compound, space group, method, result
PbIBr2, C2/m, r2SCAN+rVV10, electron mass (at 12° from [10−1]) 1.7 m_e; electron mass (along b) 7.9 m_e; electron mass (at 29° from the normal to the ab plane) 31 m_e
Ag3AuSe2, R32, r²SCAN, electron mass (in the ab plane) 0.55 m_e; electron mass (along c) 0.086 m_e
Tl2CeDySe4, P2/m, r2SCAN+rVV10, electron mass (along b) 5.6 m_e; electron mass (at 17° from [10−1]) 8.4 m_e; electron mass (at 12° from [101]) 18 m_e
YO, P-3m1, r2SCAN+rVV10, electron mass (in the ab plane) 0.89 m_e; electron mass (along c) 0.46 m_e
SmTbNBr3, C2/m, r2SCAN+rVV10, electron mass (along b) 0.83 m_e; electron mass (at 14° from a) 1.4 m_e; electron mass (at 14° from the normal to the ab plane) 3.9 m_e
La2Cu2O5, C2/m, r²SCAN, electron mass (along b) 2.6 m_e; electron mass (at 25° from [10−1]) 14 m_e; electron mass (at 24° from [101]) 29 m_e
MnIn2Se3S, P1, r2SCAN+rVV10, electron mass (at 10° from [101]) 0.22 m_e; electron mass (at 8° from b) 0.24 m_e; electron mass (at 20° from [11−1]) 0.28 m_e
C4H7N2O3PZn, P212121, r2SCAN+rVV10, electron mass (along a) 3.9 m_e; electron mass (along b) 5.1 m_e; electron mass (along c) 7.8 m_e
NaBa4Al2B8O18Cl3, P42nm, r²SCAN, electron mass (in the ab plane) 0.59 m_e; electron mass (along c) 0.64 m_e
PbBi6Te10, R-3m, r2SCAN+rVV10, electron mass (in the ab plane) 0.16 m_e; electron mass (along c) 6.9 m_e
C17H13FO4S, P-1, r2SCAN+rVV10, electron mass (at 14° from [110]) 4.9 m_e; electron mass (at 5° from [1−10]) 9.6 m_e; electron mass (at 3° from the normal to the ab plane) 14 m_e
HgHI, C2, r2SCAN+rVV10, electron mass (along b) 0.50 m_e; electron mass (normal to the bc plane) 0.69 m_e; electron mass (along c) 3.4 m_e
Na2TbTmSe4, P2/m, r2SCAN+rVV10, electron mass (along b) 0.45 m_e; electron mass (along a) 0.47 m_e; electron mass (normal to the ab plane) 0.70 m_e
LiTlNbCl6, P-31c, r2SCAN+rVV10, electron mass (in the ab plane) 2.5 m_e; electron mass (along c) 1.2 m_e
Cu2FeBr4, I-42m, r2SCAN+U+rVV10, electron mass (in the ab plane) 24 m_e
K2SrSnTe4, I-42m, r2SCAN+rVV10, electron mass (in the ab plane) 0.43 m_e; electron mass (along c) 0.38 m_e
RaGeTeO6, P-6c2, r²SCAN, electron mass (in the ab plane) 0.42 m_e; electron mass (along c) 0.54 m_e
C12H18N2S4, P21/c, r2SCAN+rVV10, electron mass (at 3° from c) 3.0 m_e; electron mass (along b) 10 m_e; electron mass (at 3° from the normal to the bc plane) 13 m_e
PbTiO3, P21/m, r²SCAN, electron mass (along b) 1.1 m_e; electron mass (at 17° from the normal to the bc plane) 2.4 m_e; electron mass (at 17° from c) 3.7 m_e
Ba2Co(OH)6, P21/c, r2SCAN+U, electron mass (along b) 23 m_e
TlUOsO6, Imma, r²SCAN, electron mass (along c) 2.9 m_e; electron mass (along a) 5.0 m_e; electron mass (along b) 5.0 m_e
Cs2AgF8, C2/m, r²SCAN, electron mass (at 12° from the normal to the bc plane) 2.2 m_e; electron mass (along b) 5.2 m_e; electron mass (at 12° from c) 13 m_e
BiSc(BO3)2, R-3, r²SCAN, electron mass (in the ab plane) 1.1 m_e; electron mass (along c) 1.1 m_e
K3Zn2F7, I4/mmm, r²SCAN, electron mass (in the ab plane) 0.50 m_e; electron mass (along c) 0.55 m_e
Ce3CI5, P-1, r2SCAN+U, electron mass (at 19° from the normal to the bc plane) 3.1 m_e; electron mass (at 14° from b) 4.5 m_e; electron mass (normal to the ab plane) 45 m_e
Cu(HSO4)2, P21/c, r²SCAN, electron mass (at 3° from a) 11 m_e
CaMo(BO3)2, C2/c, r2SCAN+U, electron mass (along c) 4.2 m_e; electron mass (normal to the bc plane) 43 m_e
Rb2EuF6, P-3m1, r²SCAN, electron mass (in the ab plane) 8.4 m_e; electron mass (along c) 30 m_e
Ag3TaO4, C2/c, r²SCAN, electron mass (at 3° from [101]) 0.96 m_e; electron mass (at 7° from [10−1]) 1.9 m_e; electron mass (along b) 2.0 m_e
C9H10BrNO, Cc, r2SCAN+rVV10, electron mass (at 3° from c) 2.4 m_e; electron mass (along b) 2.7 m_e; electron mass (at 3° from the normal to the bc plane) 17 m_e
Na4HgSb2, R-3m, r2SCAN+rVV10, electron mass (in the ab plane) 0.64 m_e; electron mass (along c) 0.53 m_e
Ag5CuF8, I-4, r²SCAN, electron mass (in the ab plane) 12 m_e; electron mass (along c) 14 m_e